DFT results

At the r2SCAN+rVV10 level, TaNbCS₂ (P3m1) shows a volume of 16.1 Å³/atom.
At the r2SCAN+rVV10 level, Sr₆N₃I₂Cl (P-3m1) shows a volume of 25.3 Å³/atom.
At the r2SCAN+rVV10 level, CsCeSnS₄ (P2₁/m) shows a volume of 30.1 Å³/atom.
At the r2SCAN+rVV10 level, TlLaCdCl₆ (P-31c) shows a volume of 31.7 Å³/atom.
According to r²SCAN, RbGaO₂ (I-42d) has a volume of 16.2 Å³/atom.
At the r2SCAN+U level, LaInMo₂O₈ (P-3m1) shows a volume of 20.5 Å³/atom.
According to r²SCAN, Dy₃Cu₃Sb₄ (I-43d) has a volume of 21.7 Å³/atom.
At the r2SCAN+U+rVV10 level, FeUI₆ (C2/m) shows a volume of 39.9 Å³/atom.